Formula, Symmetry, Functional, Result
trigonal Li3Pt3H4, P-3m1, r2SCAN, total magnetic moment per atom 0.00 μB per atom
tetragonal zirconium silicate, I41/amd, r2SCAN, wavenumber of the most intense infrared band in the 770–1250 cm⁻¹ region 868 cm⁻¹; fraction of the full-spectrum IR intensity in the strongest line between 770 and 1250 cm⁻¹ 40 %; maximum IR mode intensity (770–1250 cm⁻¹) 2536 km/mol per formula unit; volume-normalised total infrared band strength in the range 770–1250 cm⁻¹ 54.74 km/mol per Å³